Relaxed structures from a DFT study of Al on Hf's site next to Al on Hf's site in HfO2 (P21/c)

They can include metastable forms and reference structures, such as a clean host or a free molecule. Learned potentials proposed many of the starting structures, and made any amorphous part.

A periodic cell (Al2Hf46O96, charge +1, net moment 1 μB), relaxed in HSE06:
144
Lattice="-4.2489 10.3633 -5.2169 4.2489 10.3633 5.2169 11.0918 -5.1816 -5.2374" pbc="T T T"
O 7.087 4.722 -10.06
Al 7.985 5.536 -8.55
O 6.338 6.5 -8.081
O 6.693 3.842 -7.77
O 6.616 9.061 -7.68
O 3.423 6.1 -7.072
O 8.505 11.261 -7.061
O 8.481 0.856 -7.041
O 8.538 6.084 -6.939
Hf 5.131 4.962 -6.797
Hf 5.077 10.188 -6.706
Hf 7.308 2.383 -6.337
Hf 2.193 7.55 -6.306
Hf 7.314 7.588 -6.307
O 9.058 -1.774 -6.015
O 9.035 3.436 -6.031
O 3.915 3.479 -6.034
O -1.263 8.684 -5.994
O 3.896 8.67 -6.012
O 9.017 8.685 -6.015
O 5.754 6.452 -5.392
O 10.879 11.735 -5.387
O 10.858 1.191 -5.338
O 5.739 1.257 -5.348
O 0.61 6.438 -5.34
O 10.855 6.452 -5.346
O 0.605 11.612 -5.33
O 5.788 11.645 -5.337
O 6.23 3.929 -5.137
O 1.078 9.101 -5.108
O 6.209 9.121 -5.088
O 8.047 1.704 -4.432
O 2.937 6.885 -4.435
O 8.04 6.935 -4.404
O -2.341 12.032 -4.393
O 2.944 12.063 -4.433
O 8.074 12.113 -4.424
Hf 4.641 2.809 -4.157
Hf 9.703 -2.322 -4.056
Hf 9.753 2.787 -4.142
Hf -0.513 8.038 -4.11
Hf 4.645 7.987 -4.14
Hf 9.768 8.006 -4.141
Hf -0.525 13.11 -4.12
Hf 4.664 13.159 -4.145
Hf 9.724 13.181 -4.147
Hf 6.844 0.228 -3.71
Hf 11.974 0.192 -3.701
Hf 1.738 5.399 -3.706
Hf 6.883 5.401 -3.722
Hf 11.95 5.409 -3.746
Hf 1.759 10.573 -3.702
Hf 6.876 10.58 -3.683
Hf 11.99 10.593 -3.71
Hf 6.873 15.76 -3.704
O 8.567 -0.87 -3.386
O 3.458 4.292 -3.417
O 8.599 4.308 -3.429
O -1.691 9.541 -3.36
O 3.472 9.484 -3.409
O 8.597 9.504 -3.415
O 3.481 14.644 -3.412
O 8.575 14.656 -3.413
O 5.305 6.502 -2.751
O 10.417 11.69 -2.755
O 5.29 1.327 -2.734
O 10.432 1.341 -2.724
O 0.173 6.522 -2.724
O 10.425 6.511 -2.737
O 0.182 11.683 -2.725
O 5.306 11.692 -2.719
O 5.318 16.87 -2.73
O 5.773 -1.337 -2.505
O 0.673 3.843 -2.48
O 5.784 3.842 -2.517
O 10.909 3.85 -2.51
O 0.666 9.022 -2.499
O 5.785 9.032 -2.484
O 10.917 9.012 -2.511
O 0.658 14.192 -2.512
O 5.8 14.206 -2.501
O 12.781 5.993 -1.875
O 2.516 0.877 -1.823
O 7.609 0.889 -1.823
O 2.493 6.029 -1.821
O 7.618 6.049 -1.827
O 2.491 11.225 -1.807
O 7.633 11.241 -1.818
O 2.524 16.404 -1.849
Hf 4.215 4.954 -1.552
Hf 4.217 -0.227 -1.531
Hf -0.9 4.94 -1.525
Hf 9.331 4.961 -1.533
Hf -0.859 10.124 -1.49
Hf 4.208 10.132 -1.513
Hf 9.352 10.135 -1.53
Hf -0.884 15.341 -1.534
Hf 4.247 15.305 -1.525
Hf 1.387 17.856 -1.179
Hf 1.366 2.352 -1.089
Hf 6.427 2.374 -1.091
Hf 11.615 2.423 -1.115
Hf 1.322 7.527 -1.094
Hf 6.446 7.546 -1.096
Hf 11.603 7.495 -1.125
Hf 1.337 12.746 -1.094
Hf 6.449 12.725 -1.079
O 3.016 3.42 -0.812
O 8.147 3.47 -0.802
O 13.432 3.501 -0.843
O 3.05 8.599 -0.831
O 8.153 8.649 -0.801
O 3.043 13.83 -0.803
O 4.882 6.413 -0.147
O 10.013 6.433 -0.128
O 4.861 11.605 -0.098
O 5.302 3.888 0.102
O 10.485 3.921 0.095
O 0.236 9.082 0.111
O 10.481 9.096 0.104
O 0.232 14.342 0.102
O 5.351 14.276 0.113
O 0.211 3.799 0.152
O 5.336 9.082 0.156
O 2.073 6.849 0.78
O 12.353 6.849 0.758
O 7.195 6.863 0.776
O 2.055 12.098 0.796
O 7.176 12.054 0.799
O 2.033 17.307 0.78
Hf 3.776 7.945 1.071
Hf 8.898 7.984 1.071
Hf 3.782 13.15 1.102
Hf 6.014 5.345 1.47
Hf 5.96 10.571 1.561
O 2.553 9.449 1.704
O 2.586 4.272 1.826
O 7.667 9.433 1.836
O 2.61 14.678 1.806
O 4.475 6.473 2.445
O 4.397 11.692 2.535
O 4.752 9.033 2.846
Al 3.105 9.997 3.315
O 4.003 10.812 4.825

A periodic cell (Al2Hf46O96), relaxed in HSE06:
144
Lattice="-4.2489 10.3633 -5.2169 4.2489 10.3633 5.2169 11.0918 -5.1816 -5.2374" pbc="T T T"
Al 7.751 5.412 -9.213
O 6.422 6.228 -8.188
O 6.57 3.682 -7.677
O 6.63 8.845 -7.624
O 8.489 0.876 -7.051
O 3.463 6.138 -7.08
O 8.485 11.263 -7.069
Hf 5.227 5.03 -6.826
Hf 5.087 10.119 -6.76
Hf 7.286 2.339 -6.322
Hf 2.197 7.548 -6.299
O 8.308 6.282 -6.176
Al 7.261 7.897 -6.169
O 9.031 -1.719 -6.005
O 3.918 3.519 -6.025
O 8.989 3.475 -6
O 3.877 8.698 -5.975
O -1.265 8.736 -5.942
O 8.91 8.734 -5.935
O 10.834 -3.872 -5.485
O 10.844 1.26 -5.352
O 10.898 6.462 -5.365
O 5.875 6.592 -5.401
O 10.869 11.644 -5.366
O 5.74 1.246 -5.342
O 0.604 6.478 -5.322
O 0.619 11.632 -5.337
O 5.743 11.621 -5.346
O 6.208 3.952 -5.119
O 1.068 9.118 -5.073
O 6.276 9.106 -5.103
O 8.329 6.579 -4.745
O 8.059 1.682 -4.426
O 2.968 6.86 -4.449
O -2.237 12.007 -4.425
O 8.086 12.044 -4.445
O 2.94 12.075 -4.444
Hf 4.633 2.823 -4.167
Hf 4.659 7.985 -4.155
Hf 9.841 8.029 -4.159
Hf 9.858 -2.494 -4.109
Hf 9.746 2.789 -4.133
Hf -0.56 8.098 -4.08
Hf -0.533 13.134 -4.136
Hf 4.648 13.187 -4.14
Hf 9.793 13.191 -4.117
Hf 6.901 0.192 -3.69
Hf 11.986 0.213 -3.717
Hf 1.729 5.426 -3.699
Hf 6.832 5.361 -3.742
Hf 11.998 5.406 -3.725
Hf 1.751 10.597 -3.703
Hf 6.889 10.592 -3.701
Hf 12.001 10.592 -3.711
Hf 6.897 15.761 -3.695
O 8.621 -0.922 -3.403
O 8.536 4.244 -3.383
O 3.436 4.282 -3.387
O 8.525 9.345 -3.353
O 3.441 9.473 -3.401
O 8.563 14.641 -3.407
O 3.444 14.651 -3.376
O -1.858 9.666 -3.279
O 5.305 6.49 -2.766
O 10.427 6.513 -2.765
O 10.403 11.603 -2.764
O 5.317 1.341 -2.733
O 10.427 1.293 -2.74
O 0.179 6.565 -2.728
O 0.146 11.702 -2.714
O 5.322 11.702 -2.748
O 5.325 16.874 -2.717
O 5.782 -1.334 -2.484
O 10.88 3.84 -2.508
O 0.657 3.864 -2.488
O 5.788 3.875 -2.515
O 5.762 9.023 -2.507
O 10.918 9.016 -2.513
O 0.559 9.08 -2.473
O 0.648 14.216 -2.487
O 5.776 14.23 -2.502
O 7.707 6.211 -2.012
O 2.527 0.908 -1.86
O 12.728 6.055 -1.852
O 7.637 0.891 -1.824
O 2.495 6.084 -1.826
O 2.507 11.264 -1.84
O 7.646 11.253 -1.843
O 2.511 16.481 -1.828
Hf 9.336 4.979 -1.559
Hf 4.219 -0.203 -1.53
Hf -0.908 4.947 -1.498
Hf 4.19 4.959 -1.529
Hf 9.338 10.126 -1.529
Hf -0.953 10.169 -1.468
Hf 4.216 10.151 -1.537
Hf -0.933 15.325 -1.514
Hf 4.214 15.354 -1.521
Hf 1.318 2.363 -1.113
Hf 6.437 2.382 -1.098
Hf 11.562 2.379 -1.084
Hf 1.297 7.566 -1.094
Hf 6.447 7.558 -1.111
Hf 11.585 7.553 -1.086
Hf 1.342 12.746 -1.109
Hf 6.479 12.768 -1.112
Hf 1.313 17.946 -1.088
O 3.005 3.483 -0.771
O 8.111 3.543 -0.779
O 13.281 3.474 -0.799
O 3.004 8.674 -0.798
O 3.025 13.868 -0.788
O 8.117 8.689 -0.748
O 4.889 11.635 -0.152
O 4.877 6.445 -0.146
O 10.001 6.44 -0.131
O 5.319 3.918 0.11
O 10.464 3.921 0.101
O 0.204 9.12 0.114
O 5.337 9.101 0.101
O 10.465 9.09 0.111
O 0.223 14.3 0.116
O 5.353 14.309 0.106
O 0.238 3.921 0.156
O 0.25 19.576 0.157
O 7.217 6.822 0.726
O 2.066 6.868 0.771
O 12.343 6.861 0.767
O 2.09 12.079 0.782
O 7.206 12.059 0.756
O 2.05 17.308 0.823
Hf 3.776 7.986 1.072
Hf 8.897 7.976 1.08
Hf 3.796 13.179 1.071
Hf 5.986 5.384 1.515
Hf 6.012 10.581 1.493
O 2.572 4.27 1.85
O 7.694 9.434 1.844
O 2.592 9.467 1.806
O 2.608 14.669 1.818
O 4.461 11.691 2.434
O 4.427 6.511 2.474
O 4.91 9.029 2.718
Hf 3.35 10.153 3.691

A periodic cell (Al2Hf46O96, charge +1, net moment 1 μB), relaxed in HSE06:
144
Lattice="-4.2489 10.3633 -5.2169 4.2489 10.3633 5.2169 11.0918 -5.1816 -5.2374" pbc="T T T"
Hf 7.801 5.454 -9.023
O 6.2 6.395 -7.994
O 6.644 8.969 -7.742
O 6.655 3.045 -7.45
O 8.445 6.004 -7.064
O 8.32 0.917 -7.02
O 3.396 6.016 -7.032
O 8.466 11.213 -7.049
Hf 5.045 4.948 -6.755
Hf 5.09 10.123 -6.747
Hf 2.198 7.549 -6.297
Hf 7.309 7.536 -6.318
O 8.999 -1.687 -6.019
O 8.969 3.408 -5.986
O 3.892 3.477 -6.02
O 3.92 8.621 -6.024
O 9.02 8.634 -6.038
O -1.269 8.707 -5.973
Al 7.555 2.23 -5.94
O 5.908 1.267 -5.473
O 10.885 -3.889 -5.399
O 10.842 1.265 -5.353
O 5.736 6.44 -5.362
O 10.835 6.427 -5.353
O 0.632 11.623 -5.355
O 0.624 6.442 -5.337
O 5.743 11.62 -5.343
O 10.809 11.62 -5.31
O 6.262 3.925 -5.161
O 1.099 9.098 -5.108
O 6.236 9.118 -5.117
O 11.163 14.278 -4.998
O -2.153 12.084 -4.459
O 8.102 12.137 -4.485
Al 9.516 13.315 -4.531
O 2.946 6.888 -4.424
O 8.051 6.911 -4.432
O 2.932 12.088 -4.421
O 8.106 1.683 -4.328
Hf 9.776 -2.393 -4.161
Hf 4.703 2.801 -4.191
Hf 9.762 8.009 -4.153
Hf 9.802 2.824 -4.117
Hf -0.46 7.99 -4.134
Hf 4.669 7.996 -4.136
Hf -0.43 13.186 -4.139
Hf 4.647 13.173 -4.137
Hf 6.883 0.177 -3.696
Hf 11.999 0.202 -3.722
Hf 1.766 5.391 -3.697
Hf 6.879 5.385 -3.728
Hf 11.981 5.422 -3.723
Hf 1.756 10.582 -3.697
Hf 6.923 10.636 -3.734
Hf 12.025 10.597 -3.716
Hf 6.932 15.706 -3.722
O 8.751 14.628 -3.45
O 8.586 -0.918 -3.405
O 3.476 4.268 -3.423
O 8.605 4.332 -3.421
O -1.694 9.442 -3.379
O 3.474 9.487 -3.417
O 8.626 9.541 -3.406
O 3.473 14.679 -3.411
O 10.416 12.5 -3.02
O 5.324 1.315 -2.782
O 10.424 1.314 -2.736
O 0.178 6.516 -2.721
O 5.307 6.509 -2.738
O 10.427 6.576 -2.728
O 0.177 11.692 -2.732
O 5.332 11.698 -2.736
O 5.358 16.849 -2.729
O 5.775 -1.354 -2.481
O 5.802 3.836 -2.528
O 0.621 3.878 -2.505
O 10.896 3.867 -2.518
O 0.647 9.029 -2.498
O 5.802 9.035 -2.501
O 10.87 9.15 -2.477
O 0.672 14.218 -2.495
O 5.801 14.21 -2.512
O 7.673 11.285 -1.854
O 7.609 0.829 -1.79
O 2.516 0.911 -1.841
O 2.506 6.048 -1.822
O 7.614 6.065 -1.822
O 12.734 6.1 -1.849
O 2.505 11.239 -1.816
O 2.502 16.458 -1.81
Hf 4.207 -0.219 -1.53
Hf -0.954 5.02 -1.511
Hf 4.229 4.957 -1.547
Hf 9.321 4.98 -1.532
Hf -0.944 10.09 -1.499
Hf 4.223 10.145 -1.536
Hf -0.9 15.341 -1.505
Hf 4.213 15.335 -1.536
Hf 9.27 10.091 -1.448
Hf 1.33 2.422 -1.136
Hf 6.455 2.362 -1.109
Hf 11.517 2.358 -1.136
Hf 6.409 7.54 -1.094
Hf 1.331 7.554 -1.096
Hf 11.544 7.575 -1.092
Hf 1.31 12.731 -1.097
Hf 6.438 12.736 -1.099
Hf 1.276 17.926 -1.042
O 13.214 3.499 -0.926
O 3.043 3.485 -0.801
O 8.17 3.457 -0.818
O 3.047 8.638 -0.812
O 8.132 8.643 -0.774
O 3.033 13.839 -0.809
O 4.861 6.437 -0.114
O 10.001 6.427 -0.116
O 4.88 11.629 -0.125
O 0.227 3.937 0.099
O 5.367 3.927 0.098
O 10.478 3.917 0.099
O 0.236 9.107 0.11
O 5.347 9.104 0.122
O 10.434 9.071 0.146
O 0.243 14.287 0.128
O 5.355 14.285 0.104
O 7.248 12.02 0.74
O 2.058 6.907 0.802
O 7.184 6.878 0.785
O 12.321 6.869 0.766
O 2.059 12.106 0.791
O 2.087 17.249 0.787
Hf 8.898 7.941 1.12
Hf 3.773 8.001 1.092
Hf 3.781 13.178 1.064
Hf 5.999 5.407 1.531
Hf 6.021 10.583 1.514
O 2.613 4.299 1.805
O 2.618 9.534 1.774
O 7.712 9.453 1.825
O 2.583 14.711 1.799
O 4.426 6.527 2.512
O 4.453 11.718 2.464
O 4.903 9.049 2.766
Hf 3.345 10.186 3.679

A periodic cell (Al2Hf46O96, charge -1, net moment 1 μB), relaxed in HSE06:
144
Lattice="-4.2489 10.3633 -5.2169 4.2489 10.3633 5.2169 11.0918 -5.1816 -5.2374" pbc="T T T"
Hf 7.735 5.317 -8.943
O 6.195 6.425 -7.971
O 6.64 8.981 -7.733
O 6.81 3.584 -7.46
O 3.435 5.996 -7.055
O 8.466 11.212 -7.068
O 8.335 0.987 -7.026
O 8.467 6.006 -7.034
Hf 5.157 4.826 -6.757
Hf 5.086 10.132 -6.763
Hf 2.228 7.51 -6.341
Hf 7.306 7.519 -6.322
Al 7.488 2.419 -6.116
O 9.002 -1.698 -6.025
O 3.882 3.472 -5.993
O 9.027 3.456 -5.988
O 3.918 8.625 -6.042
O 9.018 8.629 -6.048
O -1.239 8.687 -6.001
O 10.853 -3.946 -5.361
O 5.851 1.333 -5.449
O 10.848 1.263 -5.359
O 0.638 6.438 -5.355
O 5.751 6.419 -5.354
O 10.85 6.438 -5.35
O 0.63 11.615 -5.356
O 5.719 11.617 -5.355
O 10.83 11.615 -5.417
O 6.24 3.93 -5.054
O 1.115 9.097 -5.122
O 6.221 9.107 -5.12
O 11.219 14.212 -5.022
O 8.044 12.089 -4.483
O 8.069 1.75 -4.437
O 2.949 6.878 -4.44
O 8.053 6.916 -4.423
O -2.194 12.029 -4.426
O 2.938 12.076 -4.431
Al 9.583 13.126 -4.354
Hf 4.691 2.8 -4.162
Hf -0.447 7.992 -4.151
Hf 9.783 -2.403 -4.148
Hf 9.777 2.826 -4.138
Hf 4.664 7.979 -4.148
Hf 9.765 8.026 -4.149
Hf -0.479 13.151 -4.141
Hf 4.654 13.173 -4.139
Hf 6.907 0.243 -3.753
Hf 11.982 0.202 -3.732
Hf 1.762 5.388 -3.69
Hf 6.878 5.403 -3.705
Hf 11.985 5.413 -3.708
Hf 1.758 10.574 -3.701
Hf 6.888 10.611 -3.728
Hf 11.914 10.719 -3.714
Hf 6.987 15.693 -3.697
O 8.599 -0.882 -3.437
O 3.467 4.277 -3.397
O 8.605 4.333 -3.403
O -1.62 9.471 -3.398
O 3.474 9.48 -3.419
O 8.603 9.539 -3.436
O 8.736 14.558 -3.444
O 3.469 14.666 -3.413
O 10.26 11.961 -3.01
O 5.328 1.315 -2.774
O 10.417 1.318 -2.749
O 0.185 6.526 -2.732
O 5.311 6.514 -2.733
O 10.431 6.564 -2.738
O 0.192 11.695 -2.731
O 5.294 11.698 -2.735
O 5.363 16.846 -2.748
O 5.79 -1.358 -2.508
O 5.787 3.842 -2.482
O 0.615 3.881 -2.485
O 10.902 3.864 -2.504
O 0.685 9.029 -2.498
O 5.787 9.032 -2.502
O 10.876 9.12 -2.5
O 0.668 14.212 -2.501
O 5.794 14.201 -2.502
O 2.517 0.899 -1.83
O 7.626 0.869 -1.833
O 2.51 6.061 -1.82
O 7.629 6.076 -1.809
O 12.72 6.064 -1.817
O 2.505 11.246 -1.814
O 7.599 11.255 -1.835
O 2.512 16.449 -1.836
Hf 4.223 -0.233 -1.545
Hf -1.008 5.033 -1.536
Hf 4.221 4.954 -1.526
Hf 9.337 4.98 -1.522
Hf -0.909 10.116 -1.505
Hf 4.221 10.153 -1.532
Hf 9.335 10.227 -1.527
Hf -0.899 15.323 -1.528
Hf 4.216 15.339 -1.543
Hf 1.3 2.381 -1.096
Hf 6.449 2.366 -1.1
Hf 11.542 2.356 -1.116
Hf 1.325 7.554 -1.094
Hf 6.458 7.576 -1.093
Hf 11.537 7.585 -1.106
Hf 1.314 12.748 -1.086
Hf 6.426 12.735 -1.082
Hf 1.287 17.926 -1.072
O 13.251 3.432 -0.817
O 3.021 3.466 -0.796
O 8.155 3.475 -0.806
O 3.041 8.65 -0.802
O 8.172 8.698 -0.807
O 3.03 13.849 -0.794
O 4.887 6.445 -0.129
O 10.008 6.448 -0.132
O 4.863 11.63 -0.112
O 0.22 3.915 0.115
O 5.341 3.919 0.112
O 10.471 3.919 0.106
O 0.26 9.109 0.122
O 5.349 9.112 0.122
O 10.467 9.128 0.108
O 0.228 14.307 0.121
O 5.341 14.289 0.121
O 2.072 6.889 0.79
O 7.207 6.897 0.779
O 12.318 6.88 0.772
O 7.218 12.04 0.768
O 2.06 12.101 0.809
O 2.097 17.255 0.759
Hf 3.778 7.997 1.083
Hf 8.927 7.982 1.08
Hf 3.751 13.217 1.108
Hf 6.006 5.409 1.51
Hf 6.004 10.596 1.528
O 2.599 4.288 1.792
O 2.602 9.494 1.817
O 7.711 9.464 1.814
O 2.543 14.731 1.822
O 4.441 6.521 2.466
O 4.438 11.722 2.492
O 4.9 9.048 2.758
Hf 3.321 10.121 3.737

A periodic cell (Al2Hf46O96, charge -2), relaxed in HSE06:
144
Lattice="-4.2489 10.3633 -5.2169 4.2489 10.3633 5.2169 11.0918 -5.1816 -5.2374" pbc="T T T"
Al 7.898 5.545 -8.63
O 6.211 6.225 -8.288
O 6.68 3.79 -7.716
O 6.672 8.798 -7.625
O 8.494 0.893 -7.056
O 3.421 6.102 -7.074
O 8.487 11.238 -7.052
O 8.408 6.184 -6.974
Hf 5.198 5.03 -6.828
Hf 5.153 10.062 -6.758
Hf 7.301 2.373 -6.331
Hf 2.198 7.541 -6.3
Al 7.455 7.639 -6.144
O 8.98 -1.67 -6.016
O 3.933 3.512 -6.024
O 9.011 3.475 -6.009
O -1.218 8.668 -6.003
O 3.887 8.671 -5.998
O 8.988 8.671 -5.998
O 10.715 -3.758 -5.609
O 5.866 6.549 -5.496
O 10.844 1.267 -5.358
O 5.747 11.618 -5.353
O 10.856 11.621 -5.358
O 5.754 1.27 -5.344
O 0.62 6.452 -5.33
O 10.854 6.458 -5.343
O 0.613 11.611 -5.337
O 6.23 3.969 -5.119
O 1.088 9.104 -5.087
O 6.27 9.117 -5.104
O 8.063 1.707 -4.421
O 2.979 6.859 -4.45
O 8.054 6.955 -4.433
O -2.287 12.018 -4.399
O 2.932 12.072 -4.429
O 8.084 12.072 -4.448
Hf 4.67 2.831 -4.159
Hf 4.705 7.987 -4.186
Hf 9.823 13.236 -4.153
Hf 9.849 -2.492 -4.134
Hf 9.772 2.793 -4.142
Hf 9.767 8.004 -4.139
Hf -0.536 8.066 -4.099
Hf -0.542 13.124 -4.133
Hf 4.649 13.167 -4.148
Hf 6.907 5.44 -3.767
Hf 6.929 0.191 -3.681
Hf 11.992 0.193 -3.712
Hf 1.748 5.418 -3.696
Hf 11.986 5.398 -3.713
Hf 1.756 10.572 -3.694
Hf 6.898 10.596 -3.725
Hf 11.983 10.589 -3.715
Hf 6.889 15.756 -3.7
O 8.635 -0.919 -3.404
O 3.446 4.281 -3.391
O 8.596 4.319 -3.435
O 3.471 9.467 -3.417
O 8.6 9.499 -3.396
O -1.744 9.572 -3.359
O 8.54 14.611 -3.402
O 3.458 14.668 -3.415
O 5.32 6.496 -2.792
O 5.321 11.699 -2.755
O 5.329 1.321 -2.736
O 10.435 1.277 -2.747
O 0.189 6.548 -2.731
O 10.406 6.509 -2.742
O 0.183 11.699 -2.719
O 10.421 11.679 -2.746
O 5.308 16.87 -2.724
O 5.789 -1.349 -2.491
O 0.653 3.845 -2.49
O 5.781 3.839 -2.507
O 10.884 3.821 -2.509
O 5.79 9.019 -2.512
O 10.908 9.032 -2.502
O 0.609 9.066 -2.483
O 0.658 14.206 -2.49
O 5.768 14.22 -2.501
O 2.522 0.879 -1.851
O 7.648 0.854 -1.811
O 12.704 6.049 -1.848
O 2.502 6.07 -1.819
O 7.622 6.057 -1.839
O 2.512 11.245 -1.826
O 7.628 11.249 -1.819
O 2.488 16.435 -1.813
Hf 4.231 10.144 -1.551
Hf 4.221 -0.217 -1.537
Hf -0.908 4.948 -1.504
Hf 4.208 4.935 -1.531
Hf 9.334 4.965 -1.541
Hf -0.983 10.208 -1.496
Hf 9.343 10.157 -1.529
Hf -0.913 15.307 -1.504
Hf 4.202 15.348 -1.529
Hf 1.299 2.327 -1.097
Hf 6.444 2.354 -1.105
Hf 11.57 2.366 -1.086
Hf 6.446 7.545 -1.112
Hf 1.3 7.571 -1.097
Hf 11.571 7.557 -1.091
Hf 1.324 12.738 -1.094
Hf 6.483 12.771 -1.107
Hf 1.291 17.969 -1.08
O 3.012 3.46 -0.773
O 8.145 3.466 -0.817
O 13.241 3.499 -0.811
O 8.15 8.648 -0.807
O 3.023 8.66 -0.808
O 3.036 13.834 -0.808
O 4.902 11.631 -0.166
O 4.873 6.433 -0.149
O 9.977 6.436 -0.128
O 0.238 3.942 0.139
O 5.325 3.906 0.115
O 10.454 3.923 0.102
O 0.228 9.112 0.124
O 5.347 9.102 0.084
O 10.457 9.108 0.115
O 0.243 14.291 0.118
O 5.352 14.301 0.109
O 0.218 19.511 0.066
O 2.063 6.875 0.784
O 7.179 6.885 0.78
O 12.292 6.886 0.771
O 2.082 12.071 0.785
O 7.214 12.082 0.769
O 2.052 17.29 0.81
Hf 3.777 7.992 1.071
Hf 8.903 7.977 1.073
Hf 3.796 13.173 1.07
Hf 5.983 5.388 1.519
Hf 6.024 10.582 1.476
O 2.605 4.293 1.825
O 2.597 9.473 1.804
O 7.729 9.472 1.8
O 2.608 14.671 1.804
O 4.479 11.676 2.398
O 4.426 6.522 2.477
O 4.931 9.033 2.68
Hf 3.373 10.163 3.703

A periodic cell (Al2Hf46O96, charge -1, net moment 1 μB), relaxed in HSE06:
144
Lattice="-4.2489 10.3633 -5.2169 4.2489 10.3633 5.2169 11.0918 -5.1816 -5.2374" pbc="T T T"
Al 7.965 5.445 -8.889
O 6.324 6.282 -8.095
O 6.638 8.939 -7.736
O 6.561 3.245 -7.51
O 8.51 6.036 -7.111
O 8.353 0.955 -7.021
O 3.424 6.045 -7.034
O 8.483 11.234 -7.046
Hf 5.149 4.891 -6.768
Hf 5.088 10.124 -6.766
Hf 7.342 7.496 -6.369
Hf 2.204 7.535 -6.307
Al 7.464 2.355 -6.095
O 8.96 -1.656 -6
O 3.888 3.491 -6.006
O 8.966 3.454 -6.002
O 9.023 8.642 -6.042
O -1.201 8.669 -6.014
O 3.897 8.651 -6.019
O 10.725 -3.734 -5.547
O 5.849 1.307 -5.425
O 10.84 1.283 -5.353
O 5.752 6.448 -5.408
O 10.848 6.438 -5.358
O 0.622 11.621 -5.353
O 5.735 11.629 -5.36
O 10.878 11.684 -5.386
O 0.626 6.436 -5.336
O 6.246 3.953 -5.09
O 1.108 9.108 -5.102
O 6.22 9.113 -5.122
O 11.331 14.524 -4.94
O 8.065 6.881 -4.462
O 8.045 12.097 -4.459
O 8.068 1.729 -4.427
O 2.946 6.883 -4.425
O -2.256 12.018 -4.443
O 2.939 12.073 -4.434
Hf 9.816 -2.453 -4.167
Hf 4.701 2.805 -4.179
Hf 4.663 7.99 -4.154
Hf 9.793 13.213 -4.178
Hf 9.766 2.817 -4.142
Hf -0.483 8.026 -4.122
Hf 9.763 8.003 -4.147
Hf -0.524 13.133 -4.14
Hf 4.653 13.171 -4.145
Hf 6.913 0.214 -3.732
Hf 11.98 0.213 -3.725
Hf 1.751 5.394 -3.689
Hf 6.881 5.399 -3.718
Hf 11.984 5.405 -3.713
Hf 1.754 10.583 -3.701
Hf 6.88 10.589 -3.722
Hf 11.992 10.629 -3.693
Hf 6.897 15.757 -3.688
O 8.604 -0.895 -3.42
O 3.459 4.271 -3.4
O 8.592 4.315 -3.399
O -1.68 9.504 -3.412
O 3.467 9.479 -3.41
O 8.577 9.485 -3.415
O 3.462 14.662 -3.406
O 8.614 14.654 -3.402
O 10.216 11.593 -2.913
O 5.327 1.319 -2.767
O 5.312 6.508 -2.756
O 10.431 1.315 -2.741
O 0.178 6.531 -2.722
O 10.408 6.524 -2.741
O 0.192 11.695 -2.736
O 5.303 11.696 -2.747
O 5.328 16.863 -2.724
O 5.784 -1.35 -2.497
O 5.786 3.841 -2.497
O 0.617 3.872 -2.493
O 10.902 3.851 -2.503
O 0.654 9.035 -2.494
O 5.779 9.027 -2.503
O 10.88 9.042 -2.495
O 0.657 14.212 -2.494
O 5.781 14.211 -2.499
O 2.521 0.901 -1.848
O 7.629 0.87 -1.825
O 2.503 6.059 -1.817
O 7.623 6.069 -1.819
O 12.709 6.07 -1.836
O 7.603 11.236 -1.825
O 2.506 11.251 -1.816
O 2.506 16.448 -1.83
Hf 4.227 -0.212 -1.543
Hf 4.21 4.943 -1.532
Hf -0.98 5.016 -1.498
Hf 9.335 4.975 -1.529
Hf -0.939 10.104 -1.516
Hf 4.217 10.148 -1.533
Hf 9.335 10.169 -1.499
Hf -0.891 15.336 -1.522
Hf 4.214 15.33 -1.527
Hf 1.294 2.375 -1.112
Hf 6.444 2.368 -1.102
Hf 11.564 2.377 -1.103
Hf 1.319 7.556 -1.093
Hf 6.438 7.554 -1.095
Hf 11.546 7.57 -1.095
Hf 1.307 12.736 -1.093
Hf 6.445 12.736 -1.096
Hf 1.354 17.939 -1.094
O 3.009 3.477 -0.775
O 8.15 3.476 -0.803
O 13.297 3.485 -0.835
O 3.032 8.654 -0.798
O 8.14 8.66 -0.791
O 3.017 13.854 -0.79
O 4.872 6.432 -0.135
O 9.987 6.445 -0.117
O 4.877 11.632 -0.139
O 5.329 3.905 0.113
O 10.475 3.931 0.108
O 0.22 3.97 0.112
O 0.233 9.104 0.12
O 5.341 9.104 0.121
O 10.441 9.11 0.12
O 0.223 14.323 0.124
O 5.342 14.286 0.115
O 2.067 6.891 0.795
O 7.184 6.881 0.787
O 12.303 6.886 0.787
O 7.229 12.045 0.755
O 2.059 12.098 0.799
O 2.086 17.264 0.779
Hf 3.772 8.006 1.096
Hf 8.897 7.98 1.086
Hf 3.771 13.191 1.088
Hf 5.989 5.387 1.504
Hf 6.021 10.593 1.504
O 2.591 4.289 1.823
O 2.613 9.51 1.807
O 7.711 9.464 1.814
O 2.569 14.694 1.836
O 4.464 11.699 2.431
O 4.442 6.518 2.473
O 4.911 9.044 2.767
Hf 3.367 10.206 3.734
